Simulation summary

transition-state theory on rev-vdW-DF2//r2SCAN+rVV10 gives the reaction N-[C6H12BO2]* + HfCl4 → N-HfCl3* + [C6H12BO2]Cl at a full inhibitor layer of pinacolborane (bound by HBpin + H* → BC6H12O2* + H2; 1.7 per nm²), less one molecule per cell, on amorphous Si<sub>3</sub>N<sub>4</sub> surface with 4.3 NH<sub>2</sub> nm⁻² and 4.3 NH nm⁻² (1.16 nm² cell, gas at 10 Pa) (remark: not checked against measurements; its edge-sharing tetrahedra may be unusually reactive; one patch of a glass that a learned potential made; the slab has a lower form; with estimated vibrations) a log10 of the site-normalized net reaction rate in s⁻¹ at 150 °C, with competing channels neglected of -15.1, a log10 of the site-normalized net reaction rate in s⁻¹ at 250 °C, with competing channels neglected of -9.7 and a log10 of the site-normalized net reaction rate in s⁻¹ at 350 °C, with competing channels neglected of -6.7. ωB97M-V//r2SCAN+rVV10 predicts that H2O adsorbed on a full inhibitor layer of ethanol (bound by EtOH + OH* → C2H5O* + H2O; 4.7 per nm²) on a-Ta<sub>2</sub>O<sub>5</sub> slab with 4.7 surface OH per nm² (1.27 nm² cell) (remark: r2SCAN+rVV10 missed its lab check on layers' densities and losses; one patch of a glass that a learned potential made; the slab has a lower form) has a ΔE<sub>ads</sub> for the molecularly adsorbed state (negative = stable) of -0.67 eV. rev-vdW-DF2//r2SCAN+rVV10 predicts that MoCl5 adsorbed on a full inhibitor layer of pinacolborane (bound by HBpin → BC6H12O2* + ½ H2; 2.7 per nm²), less one molecule per cell, on bare W(110) (1.48 nm² cell) (remark: not checked against measurements) has a ΔE<sub>ads</sub> for the molecularly adsorbed state (negative = stable) of -6.11 eV. r2SCAN+rVV10 gives the reaction [C7H8N]* + MoO2Cl2 → Cl* + [C7H8N]MoO2Cl at a full inhibitor layer of p-toluidine (bound by toluidine → C7H8N* + ½ H2; 5.6 per nm²), less one molecule per cell, on bare TiN(100) (1.78 nm² cell) (remark: not checked against measurements) a reaction energy between isolated reactants and isolated products of -0.01 eV. transition-state theory on rev-vdW-DF2//r2SCAN+rVV10 predicts that the reaction Si(OH)(OtBu)3 → C12H27O4Si* + H* (by O-H scission; Si(OH)(OtBu)3 = tris(tert-butoxy)(hydroxy)silane) at a full inhibitor layer of aniline (bound by aniline → C6H6N* + ½ H2; 1.9 per nm²), less one molecule per cell, on clean (0001) facet of Ru (1.57 nm² cell, gas at 10 Pa) (remark: not checked against measurements; an unconfirmed saddle; with estimated vibrations) has an Arrhenius activation energy at 250 °C, relative to the adsorbed state of 0.03 eV, a common logarithm of the forward reaction rate coefficient (per second, from the adsorbed state) at 250 °C of 12.8 and a log10 of the reaction probability per impingement at T = 250 °C of 0.0. transition-state theory on rev-vdW-DF2//r2SCAN+rVV10 predicts that the reaction O-H* + CoCp(CO)2 → O-Co(CO)2* + CpH (CoCp(CO)2 = dicarbonyl(cyclopentadienyl)cobalt) at a full inhibitor layer of acetic acid (bound by AcOH + OH* → C2H3O2* + H2O; 3.4 per nm²) on a-SiO<sub>2</sub> slab with 4.1 surface OH per nm² (1.45 nm² cell, gas at 10 Pa) (remark: not checked against measurements; from a constrained structure, not a true saddle; one patch of a glass that a learned potential made; the slab has a lower form; with estimated vibrations) has a log10 of the site-normalized net reaction rate in s⁻¹ at 150 °C, with competing channels neglected of -27.1, a log10 of the site-normalized net reaction rate in s⁻¹ at 250 °C, with competing channels neglected of -22.0 and a log10 of the site-normalized net reaction rate in s⁻¹ at 350 °C, with competing channels neglected of -18.5. transition-state theory on optB88-vdW//r2SCAN+rVV10 gives the reaction Hf(NMe2)4 → C8H23HfN4* + H* (by C-H scission; Hf(NMe2)4 = tetrakis(dimethylamido)hafnium) at a full inhibitor layer of bis(dimethylamino)dimethylsilane (bound by SiMe2(NMe2)2 → SiC4H12N* + C2H6N*; 1.3 per nm²) on clean TiSi<sub>2</sub>(001) with the C54 structure (1.57 nm² cell, gas at 10 Pa) (remark: not checked against measurements; the slab has a lower form; with estimated vibrations) a common logarithm of the forward reaction rate coefficient (per second, from the adsorbed state) at 250 °C of -5.6 and a log10 of the reaction probability per impingement at T = 250 °C of -17.3. rev-vdW-DF2//r2SCAN+rVV10 gives the reaction Ru(dmbd)(CO)3 → Ru(dmbd)(CO)2* + CO (Ru(dmbd)(CO)3 = tricarbonyl(2,3-dimethylbutadiene)ruthenium) on hydroxylated monoclinic HfO<sub>2</sub>(-111) surface with 2.3 terminal and 2.3 bridging OH groups per nm² (1.31 nm² cell) (remark: r2SCAN+rVV10 missed its lab check on barriers) a ΔE‡ (from the adsorbed state) of 1.52 eV and a ΔE‡ relative to the separated reactants of 0.72 eV.